r2SCAN+rVV10 on rescaled PBEsol geometries run on Co [P63/mmc], cleavage through a sheet of Bi on Co sites in the (0001) plane, 4.78 Bi per nm² or 1 per 4 primitive cells of the plane, neutral cell, cut between atomic planes 1.98 Å apart (remark: not checked against measurements) finished: change in the work of rigid separation from the pure host value, per bismuth atom = -2.22 eV, critical cleavage stress σc for rigid separation, estimated at the PBEsol peak-stress opening = 22.9 GPa, relative change in cohesive strength vs. the pure crystal (estimated at the separation where the PBEsol traction peaks) = -37.8 %